First-principles data

tetragonal Cs3IrO4 (I4/mmm), platinum-for-iridium substitution, on 1 of 4 sublattice sites / optB88-vdW (remark: doubtful: it includes the strain energy of another functional's geometry) / substitution energy: 1.29 eV
tetragonal Pt3Al (P4/mbm), arsenic-for-aluminum substitution, on 1 of 8 sublattice sites / HSE / substitution energy: 2.40 eV
orthorhombic ordered In0.125Al0.875As (Pmm2), zinc-for-indium substitution, on 1 of 4 sublattice sites / r²SCAN / substitution energy: 0.75 eV
rhombohedral ordered CdS0.75Se0.25 (R3m), zinc-for-cadmium substitution (site 1 of 8), on 1 of 24 sublattice sites / PET-MAD-S 1.6 (machine-learned potential) / substitution energy: -0.23 eV